Calculated properties

Crystal & Symmetry & System & Method & Remark & Result & experiment \\
\hline
VMoC & P31m & - & r²SCAN & - & net magnetic moment μ 0.0 μ_B/atom & - \\
Ca$_4$V$_3$O$_7$ & R$\bar{3}$, rhombohedral & - & r2SCAN+U & - & mean atomic volume 12 Å³ per atom & - \\
Nb$_5$Ru$_4$B & P$\bar{1}$, triclinic & - & r²SCAN & - & ρ$_{calc}$ 9.80 g/cm³; signed distance to the hull of all other phases (positive above) 43 meV/atom; cohesive energy (E$_{coh}$) 6.73 eV per atom; electronic density of states at the Fermi level N(E$_F$) 0.68 per eV per atom & - \\
V$_4$NiGa$_3$ & P$\bar{4}$m2, tetragonal & - & r²SCAN & - & mean atomic volume 14 Å³ per atom & - \\
B$_{2}$Mn$_{3}$Y & #191 & - & r²SCAN & - & ρ$_{calc}$ 6.20 g/cm³; signed distance to the hull of all other phases (positive above) 59 meV/atom; cohesive energy (E$_{coh}$) 4.68 eV per atom; electronic density of states at the Fermi level N(E$_F$) 0.58 per eV per atom & - \\
Ir$_4$PtBe$_{16}$Ge$_3$ & P$\bar{4}$3m, cubic & - & r²SCAN & - & shear modulus G 101.3 GPa; modulus of elasticity in tension 258 GPa & - \\
NiCrVO5 & C2/c & - & r²SCAN & - & largest local moment 2.34 μ_B; μ_0M_s 0.00 T; energy gain of the FM state over the most stable alternative spin configuration -33 meV per magnetic atom & - \\
ordered W$_{0.8}$Mo$_{0.2}$ & I4/m, tetragonal & - & r²SCAN & - & ρ$_{calc}$ 17.41 g/cm³; signed distance to the hull of all other phases (positive above) 3 meV/atom; cohesive energy (E$_{coh}$) 7.50 eV per atom; electronic density of states at the Fermi level N(E$_F$) 0.41 per eV per atom & - \\
Ga$_3$N$_2$ & P$\bar{4}$m2, tetragonal & - & r²SCAN & - & E$_{form}$ -0.5 eV per atom & - \\
(01$\bar{1}$2)-oriented rhombohedral iron(III) fluoride surface & R$\bar{3}$c, rhombohedral & - & r2SCAN+U & - & VBM depth below vacuum 9.6 eV & - \\
hafnium(IV) nitride & Pnma, orthorhombic & - & r²SCAN & - & E$_{form}$ -1.8 eV per atom & - \\
Cu$_2$ZrGeO$_6$ & P$\bar{1}$, triclinic & - & r²SCAN & - & mean atomic volume 11 Å³ per atom & - \\
Ni$_2$Pd$_3$Cu$_2$Au & P$\bar{4}$m2, tetragonal & u: 4.0, double counting: fixed, bands: r2scan, kelvin: 600 & r2SCAN+DMFT at 600 K with U = 4 eV and a fixed double counting & - & DMFT magnetic-ion character of the band-edge states (lesser of the two edge values, 0 if there is no gap or a broad band defines it) 0.00 % & - \\
CuFeInO$_4$ & P2/m, monoclinic & - & r2SCAN+U+rVV10 & - & mean atomic volume 12 Å³ per atom & - \\
(111)-oriented Bi$_2$TeO$_6$ surface & Cmce, orthorhombic & - & r²SCAN & - & surface energy σ 0.9 J/m^2 & - \\
yttrium dititanate & C2/m, monoclinic & - & r²SCAN & - & ρ$_{calc}$ 3.95 g/cm³; signed distance to the hull of all other phases (positive above) 43 meV/atom; cohesive energy (E$_{coh}$) 7.02 eV per atom & Y2Ti2O7 (pyrochlore, Fd-3m): density 5.03 g/cm³ (directly measured density) \\
AuTaO$_4$ & P2$_1$/c, monoclinic & - & r²SCAN & - & mean atomic volume 12 Å³ per atom & - \\
RbSmGaH$_7$ & P2/c, monoclinic & - & r²SCAN & - & ρ$_{calc}$ 3.88 g/cm³; signed distance to the hull of all other phases (positive above) 118 meV/atom & - \\
CaMn2GeN4 & P21/c & - & r2SCAN+U & - & E$_{form}$ -0.5 eV per atom & - \\
VCr$_2$B$_4$ & Immm, orthorhombic & - & r²SCAN & - & bulk modulus K 226 GPa & - \\
TaPt & Pmma & - & r²SCAN & the magnetic order is undecided & largest local moment 0.25 μ_B; μ_0M_s 0.00 T; Fermi-level spin polarization magnitude 0.00 %; energy gain of the FM state over the most stable alternative spin configuration -3 meV per magnetic atom & - \\
Co$_5$AlSi$_2$ & P4/mmm, tetragonal & - & GGA-PBEsol & - & mean atomic volume 11 Å³ per atom & - \\
MgZr(BO$_3$)$_2$ & P312, trigonal & - & r²SCAN & - & E$_{form}$ -3.0 eV per atom & - \\
KCN & C2/m & - & r²SCAN & - & mean atomic volume 18 Å³ per atom & - \\